DFT results

Formula, Symmetry, System, Theory, Remark, Result
TmVO4, I41/amd, -, r2SCAN, -, theoretical density 6.15 g cm⁻³; decomposition energy (negative if stable) -151 meV per atom
orthorhombic Ba₃CuAu₂ (2 0 1), "Pnma, #62", -, r²SCAN+rVV10, -, surface energy γ 0.56 J m-2
GdTa3O9, P21/m, -, HSE06, -, calculated direct band gap 5.05 eV
tetragonal Al₃₂Si₁₆Te₁₅S, "P4̄, #81", -, HSEsol, -, calculated band gap in the presence of spin-orbit coupling 1.35 eV; theoretical density 3.31 g cm⁻³; decomposition energy (negative if stable) 50 meV per atom
AgAlO2, P63/mmc, -, r²SCAN+U+rVV10, -, bulk modulus 180 GPa
orthorhombic Hf₃BN₂, "Immm, #71", interstitial Mg, r2SCAN, with the framework broken, Mg–host binding energy for a single guest atom -7.16 eV
trigonal Ge₂Te₃, "P3̄1m, #162", -, r²SCAN+D4, -, bulk modulus 14 GPa
cubic AgIn₅O₈, "F4̄3m, #216", -, r²SCAN+rVV10, -, formation energy per atom -1.61 eV per atom
hexagonal TaReSi, "P6̄2m, #189", -, r²SCAN+rVV10, -, bulk modulus 281 GPa
Hf3Zr2N4, C2/m, interstitial H, r2SCAN, -, H–host binding energy for a single guest atom 0.58 eV; ΔV_rel(H_i) -0.3 Å³; net spin moment change of the simulation cell after inserting one hydrogen atom 0.00 Bohr magnetons
orthorhombic Cd₃BeS₄, "Pmn2₁, #31", -, derived from a search for surface states (r²SCAN+rVV10), may differ on a face or cut of like energy, fraction of the bulk semilocal band gap retained at the surface 100 %
monoclinic monocalcium dialuminate (CaAl₄O₇), "C2/c, #15", -, HSE06, -, total magnetic moment per atom 0.00 μB per atom